DFT results

| formula | symmetry | case | method | remark | result |
|---|---|---|---|---|---|
| hexagonal AlN | No. 186 | (0001) I2 intrinsic stacking fault, εxx = εyy = +2%, with x and y in the plane | LDA on r²SCAN geometries | not checked against measurements | fault energy 274 mJ/m² |
| cubic ZnTe | No. 216 | (111) intrinsic stacking fault, p-type, carrier concentration 10×10²⁰ cm⁻³ | PBEsol on r²SCAN geometries | not checked against measurements | fault energy 22.0 mJ/m² |
| Re | P63/mmc | extrinsic stacking fault on (0001) | r2SCAN | not checked against measurements | fault energy 341 mJ/m²; fault energy before relaxation 347 mJ/m² |
| cubic ZnSe | No. 216 | (110) antiphase boundary, with in-plane displacement from the ideal configuration, biaxial strain ε∥ = +2% | r2SCAN | not checked against measurements | fault energy 1837 mJ/m² |
| cubic InAs | No. 216 | (110) antiphase boundary, laterally shifted from the ideal geometry, 3% out-of-plane compression, constant-stress work term included | HSE06 on r²SCAN geometries | not checked against measurements; the cell has little or no gap | fault energy 446 mJ/m² |
| GaN | P63mc | I2 stacking fault on (0001), with 2×10²⁰ free electrons per cm³ | HSE06 on r²SCAN geometries | not checked against measurements | fault energy 66.4 mJ/m² |
| cubic GaSb | No. 216 | (110) antiphase boundary, εxx = εyy = +2%, with x and y in the plane | LDA on r²SCAN geometries | not checked against measurements | fault energy 163 mJ/m² |
| cubic BN | No. 216 | (111) intrinsic stacking fault, p-type, carrier concentration 2×10²⁰ cm⁻³ | HSE06 on r²SCAN geometries | not checked against measurements | fault energy 207 mJ/m² |